Computed values

We ran LDA on r²SCAN+rVV10 geometries on a free-standing (010) film of 6 cation layers cut from antipolar orthorhombic (Pbca) Hf0.5Zr0.5O2 (indexed on a 10.0 × 5.2 × 5.1 Å cell, Hf and Zr in alternate planes, with 2 × (O replaced by NH) on each face per 51 Å² cell) (remark: not checked against measurements) and found that its surface formation energy (mean of both faces, relative to the crystal and free NH3 and H2O at 0 K) is 2.4 J/m2, its ΔE vs. bulk m-phase (P21/c) and free NH3 and H2O at 0 K is 658.4 meV per cation and its energy of the parent bulk crystal relative to the bulk monoclinic (P21/c) phase is 26.8 meV per cation.